Calculated properties

With harmonic transition-state theory on r2SCAN+rVV10//rev-vdW-DF2, we obtain for the Ni(CO)₂* → Ni(CO)* + CO* reaction on nickel-terminated δ-Ni₂Si(100) (axes b < a < c) (remark: the same calculation in rev-vdW-DF2 missed its lab check on barriers) a log10(kf/s⁻¹) at 200 °C of 11.5, a log10(kf/s⁻¹) at 300 °C of 11.8, a log10(kf/s⁻¹) at 400 °C of 12.0 and a log10 of the backward rate constant in site⁻¹ s⁻¹ at 300 °C and unit coverages of 8.4.
Calculations on the reaction MoBr* → Mo* + Br* on Mo/N-terminated β-Mo2N(001) with harmonic transition-state theory on r2SCAN+rVV10//rev-vdW-DF2 (remark: the same calculation in rev-vdW-DF2 missed its lab check on barriers) yield a log10(kf/s⁻¹) at 200 °C of 8.7, a log10(kf/s⁻¹) at 300 °C of 9.4, a log10(kf/s⁻¹) at 400 °C of 9.8 and a log10 of the backward rate constant in site⁻¹ s⁻¹ at 300 °C and unit coverages of 11.6.